Task: estimate the r²SCAN+SOC result for the point defect Sn_Sb in orthorhombic InAlPSb in Pmc2₁, orthorhombic (1 of 8 replaced) (remark: doubtful).
Answer: substitution energy 0.88 eV

Task: estimate the HSE06 result for the point defect Te_Ca in orthorhombic calcium orthostannate (Ca₂SnO₄) in Pbam, orthorhombic (1 of 8 replaced).
Answer: substitution energy 6.68 eV

Task: estimate the PBEsol result for the point defect Ag_Mg in tetragonal MgCd₂HgS₄ in I4̄2m, tetragonal (1 of 4 replaced).
Answer: substitution energy 3.41 eV

Task: estimate the r²SCAN+rVV10 result for the point defect Pt_Ir (site 1 of 2) in monoclinic Sc₂Ir₃Rh₃B₄ in P2/m, monoclinic (1 of 6 replaced).
Answer: substitution energy 0.12 eV

Task: estimate the r2SCAN result for Li substituting for Cu in LaCu2Sb2Se2O4 in I4/mmm (1 in 8) (remark: doubtful: it includes the strain energy of another functional's geometry).
Answer: substitution energy -1.46 eV

Q: What does HSE06 give for the point defect Cd_Pd in monoclinic Pd₄Ag₃Cu in C2/m, monoclinic (1 of 16 replaced) (remark: doubtful: it includes the strain energy of another functional's geometry)?
A: The substitution energy is -0.80 eV.

Task: estimate the HSE06+D3(BJ) result for the point defect Sb_Sn (site 2 of 4) in trigonal TaSn₄S₆Se₄ in P3m1, trigonal (1 of 12 replaced).
Answer: substitution energy 1.40 eV

Q: What does SevenNet-0+D3(BJ) (machine-learned potential) give for Nb substituting for Hf (site 1 of 2) in Hf3SnS8 in P2/m (1 in 6)?
A: The substitution energy is 2.07 eV.

Q: What does WC give for the point defect Br_S (site 3 of 3) in monoclinic CdHg₂S₃ in Cc, monoclinic (1 of 18 replaced) (remark: doubtful: it includes the strain energy of another functional's geometry)?
A: The substitution energy is 0.10 eV.

Task: estimate the PBEsol result for the point defect Cu_Ni (next to 12 Al) in monoclinic Ni₃Al₈ in C2/m, monoclinic (1 of 9 replaced).
Answer: substitution energy 0.77 eV

Task: estimate the PBEsol result for Cd substituting for Ca in CaScNi2Al4 in Amm2 (1 in 4).
Answer: substitution energy 0.69 eV

Q: What does PET-OMat-S (machine-learned potential) give for the point defect Zn_In in tetragonal Sc₃AuIn₂ in P4/mmm, tetragonal (1 of 8 replaced)?
A: The substitution energy is 0.22 eV.

Task: estimate the HSE06 result for Pb substituting for Bi (site 2 of 2) in ScBi2InO6 in R3 (1 in 8).
Answer: substitution energy 1.39 eV

Task: estimate the PET-OMAD-S (machine-learned potential) result for the point defect P_S (site 1 of 3) in monoclinic Ge₂Sb₄S₃Te₅ in Cm, monoclinic (1 of 9 replaced) (remark: doubtful: it includes the strain energy of another functional's geometry).
Answer: substitution energy 0.69 eV

Q: What does PBEsol give for the point defect Ni_Cu in tetragonal CuGa₅ in I4/mcm, tetragonal (1 of 4 replaced)?
A: The substitution energy is -1.05 eV.

Task: estimate the PBEsol result for the point defect Cl_O (2-fold site) in trigonal Ba₃CaGe₂O₈ in P3̄m1, trigonal (1 of 16 replaced).
Answer: substitution energy 3.55 eV

Q: What does PBEsol give for P substituting for Si in GeSiC3 in R-3m (1 in 8)?
A: The substitution energy is 1.19 eV.

Task: estimate the HSE06 result for the point defect S_O (site 1 of 2) in rhombohedral Mn₂InTaO₆ in R3, rhombohedral (1 of 24 replaced) (remark: doubtful: it includes the strain energy of another functional's geometry).
Answer: substitution energy 3.38 eV

Q: What does PBEsol+D3(BJ) give for Bi substituting for Sb in K2Pb2AsSb in P3m1 (1 in 4) (remark: doubtful: it includes the strain energy of another functional's geometry)?
A: The substitution energy is 0.20 eV.

Q: What does r2SCAN give for the point defect Pd_Ni in tetragonal VNi₂Al in P4/mmm, tetragonal (1 of 16 replaced)?
A: The substitution energy is -0.03 eV.

Q: What does SevenNet-0 (machine-learned potential) give for the point defect Sb_Bi in rhombohedral CaScBi₂ in R3̄m, rhombohedral (1 of 14 replaced)?
A: The substitution energy is -0.43 eV.

Q: What does PBEsol give for the point defect Te_I (site 1 of 2) in rhombohedral KScTl₂I₆ in R3, rhombohedral (1 of 18 replaced)?
A: The substitution energy is 2.03 eV.

Task: estimate the WC result for the point defect P_N (next to 2 Ga and 2 In) in monoclinic In₃Ga₂AlN₆ in P2, monoclinic (1 of 12 replaced) (remark: doubtful: it includes the strain energy of another functional's geometry).
Answer: substitution energy 1.35 eV

Q: What does r²SCAN+rVV10 give for the point defect Pd_Co in cubic V₃Co in Pm3̄n, cubic (1 of 8 replaced)?
A: The substitution energy is 0.15 eV.

Q: What does HSE06+D3(BJ) give for the point defect Se_S (site 1 of 2) in monoclinic In₃Ga₃S₂Te₄ in Cm, monoclinic (1 of 6 replaced)?
A: The substitution energy is 0.16 eV.

Task: estimate the WC result for the point defect Si_P (next to 4 Al) in tetragonal GaAlPSb in P4̄m2, tetragonal (1 of 8 replaced) (remark: doubtful: it includes the strain energy of another functional's geometry).
Answer: substitution energy 1.72 eV

Q: What does HSE06 give for Hg substituting for In (next to 4 P) in In3Ga3P2As4 in P3m1 (1 in 9)?
A: The substitution energy is 1.66 eV.

Q: What does r²SCAN+SOC give for the point defect Zn_In in cubic La₆In₂NO in Fm3̄m, cubic (1 of 8 replaced) (remark: doubtful: it includes the strain energy of another functional's geometry)?
A: The substitution energy is 1.41 eV.

Q: What does r²SCAN+D3(BJ)-ATM give for the point defect Ir_Si in cubic SiC₂N₄ in Pn3̄m, cubic (1 of 8 replaced)?
A: The substitution energy is 8.70 eV.

Task: estimate the PBEsol result for the point defect Sc_Ti in tetragonal strontium titanate in I4/mcm, tetragonal (1 of 8 replaced).
Answer: substitution energy 1.77 eV

Q: What does SevenNet-l3i5 (machine-learned potential) give for the point defect Y_Lu in LuAG (LuAG) (1 of 12 replaced)?
A: The substitution energy is 0.32 eV.

Task: estimate the HSE06 result for the point defect Zr_Ti in monoclinic BaSrTiSe₄ in P2₁/m, monoclinic (1 of 4 replaced).
Answer: substitution energy -0.20 eV